Calculated properties

Crystal	Space group	System	Theory	Remark	Result	experiment
MgCd2HgTe4	Amm2	neutral Mg vacancy, 32-atom cell	DFT-HSE06	-	theoretical largest gap near E<sub>F</sub> 1.106 eV; theoretical E<sub>LUMO</sub> − E<sub>HOMO</sub> 0.000 eV	-
B4 MgSe	-	-	r2SCAN0	-	theoretical largest gap near E<sub>F</sub> 4.781 eV; theoretical E<sub>LUMO</sub> − E<sub>HOMO</sub> 4.781 eV	MgSe (zinc blende, F-43m): band gap = 4.05 eV (300 K)
ScSbO<sub>4</sub>	C2/c	point defect V<sub>Sb</sub><sup>×</sup>, 24-atom host supercell	AM05	-	theoretical largest gap near E<sub>F</sub> 1.854 eV; theoretical E<sub>LUMO</sub> − E<sub>HOMO</sub> 0.000 eV	-
P	-	point defect As<sub>P</sub> in a sheet, 1/48 substitution	HISS	-	theoretical largest gap near E<sub>F</sub> 1.899 eV; theoretical E<sub>LUMO</sub> − E<sub>HOMO</sub> 1.899 eV	-
cubic K3Bi	Fm-3m	-	r2SCANh	-	theoretical largest gap near E<sub>F</sub> 1.054 eV; theoretical E<sub>LUMO</sub> − E<sub>HOMO</sub> 1.054 eV	-
BaTa<sub>6</sub>O<sub>16</sub>	Amm2	-	DD-PBE0	-	theoretical largest gap near E<sub>F</sub> 3.962 eV; theoretical E<sub>LUMO</sub> − E<sub>HOMO</sub> 3.962 eV	-
Ag2ZnSiS4	Pc	Cd substituting for Zn, 1 in 4	DFT-PBEsol	-	theoretical largest gap near E<sub>F</sub> 1.564 eV; theoretical E<sub>LUMO</sub> − E<sub>HOMO</sub> 1.564 eV	undoped Ag2ZnSiS4 (monoclinic, Pc): band gap = 3.28 eV (direct)
InAl7N8	Cm	neutral Al vacancy (site 3 of 5), 32-atom cell	AM05	-	theoretical largest gap near E<sub>F</sub> 1.922 eV; theoretical E<sub>LUMO</sub> − E<sub>HOMO</sub> 0.081 eV	-
Sn<sub>6</sub>SiO<sub>8</sub>	F-43m	point defect Fe<sub>Si</sub>, 1/4 substitution	DFT-r2SCAN	-	theoretical largest gap near E<sub>F</sub> 1.300 eV; theoretical E<sub>LUMO</sub> − E<sub>HOMO</sub> 0.000 eV	-
BaWN3	C2/m	Se substituting for N (next to 1 N), 1 in 18	DFT-HSE06	-	theoretical largest gap near E<sub>F</sub> 1.204 eV; theoretical E<sub>LUMO</sub> − E<sub>HOMO</sub> 0.000 eV	-
TlSnCl3	R-3	neutral Sn vacancy, 30-atom cell	DFT (LDA)	-	theoretical largest gap near E<sub>F</sub> 1.747 eV; theoretical E<sub>LUMO</sub> − E<sub>HOMO</sub> 1.747 eV	-
ZrTi<sub>3</sub>O<sub>8</sub>	P-4m2	-	DSH	-	theoretical largest gap near E<sub>F</sub> 4.643 eV; theoretical E<sub>LUMO</sub> − E<sub>HOMO</sub> 4.643 eV	-
SrCuAs	I41md	-	DFT-HSE06	doubtful	theoretical largest gap near E<sub>F</sub> 0.726 eV; theoretical E<sub>LUMO</sub> − E<sub>HOMO</sub> 0.726 eV	-
Hf<sub>3</sub>TiO<sub>8</sub>	P-43m	point defect P<sub>O</sub> (3-fold site), 1/16 substitution	LAK	-	theoretical largest gap near E<sub>F</sub> 1.228 eV; theoretical E<sub>LUMO</sub> − E<sub>HOMO</sub> 1.228 eV	-
pyrite-type GeN<sub>2</sub>	Pa-3	point defect Au<sub>Ge</sub>, 1/8 substitution	DFT-r2SCAN	-	theoretical largest gap near E<sub>F</sub> 0.825 eV; theoretical E<sub>LUMO</sub> − E<sub>HOMO</sub> 0.000 eV	-
Bi<sub>2</sub>Ge<sub>3</sub>O<sub>9</sub>	P6<sub>3</sub>/m	point defect Sc<sub>Bi</sub>, 1/4 substitution	TASK	-	theoretical largest gap near E<sub>F</sub> 5.005 eV; theoretical E<sub>LUMO</sub> − E<sub>HOMO</sub> 5.005 eV	-
Ge<sub>7</sub>SSe<sub>5</sub>Te	Cm	-	DFT-HSE06	-	theoretical largest gap near E<sub>F</sub> 0.392 eV; theoretical E<sub>LUMO</sub> − E<sub>HOMO</sub> 0.392 eV	-
WMo<sub>3</sub>S<sub>4</sub>Se<sub>4</sub>	Pmm2	point defect Mo<sub>Se</sub><sup>×</sup> (next to 3 Mo), 24-atom host supercell	r2SCAN50	doubtful	theoretical largest gap near E<sub>F</sub> 3.150 eV; theoretical E<sub>LUMO</sub> − E<sub>HOMO</sub> 3.150 eV; total spin magnetic moment of the cell 2 μB; maximum spin magnetic moment on a single atom 2.930 μB	-
MgTiTa<sub>2</sub>O<sub>8</sub>	C2	point defect V<sub>O</sub><sup>×</sup> (next to 2 Ta and 1 Ti), 48-atom host supercell	DFT-PBEsol	doubtful: the cell isn't fully relaxed	theoretical largest gap near E<sub>F</sub> 2.267 eV; theoretical E<sub>LUMO</sub> − E<sub>HOMO</sub> 0.534 eV	-
Cs2RhF4Cl2	I4/mmm	neutral Cl vacancy, 36-atom cell	DFT-HSE06	-	theoretical largest gap near E<sub>F</sub> 1.311 eV; theoretical E<sub>LUMO</sub> − E<sub>HOMO</sub> 0.626 eV; total spin magnetic moment of the cell 3 μB; maximum spin magnetic moment on a single atom 0.712 μB	-
CaYO<sub>2</sub>Cl	C2/m	point defect S<sub>Cl</sub>, 1/6 substitution	HISS	-	theoretical largest gap near E<sub>F</sub> 3.491 eV; theoretical E<sub>LUMO</sub> − E<sub>HOMO</sub> 2.532 eV; total spin magnetic moment of the cell 1 μB; maximum spin magnetic moment on a single atom 0.756 μB	-
CdHg3Se3Te	R3m	S substituting for Te, 1 in 4	PBEsol0	-	theoretical largest gap near E<sub>F</sub> 0.754 eV; theoretical E<sub>LUMO</sub> − E<sub>HOMO</sub> 0.754 eV	-
Mg3BN3	P4/mmm	neutral B interstitial, 56-atom cell	DFT-HSE06	doubtful	theoretical largest gap near E<sub>F</sub> 1.004 eV	-
Ag2In2S3Te	C2	-	DFT-HSE06	-	theoretical largest gap near E<sub>F</sub> 1.338 eV; theoretical E<sub>LUMO</sub> − E<sub>HOMO</sub> 1.338 eV	-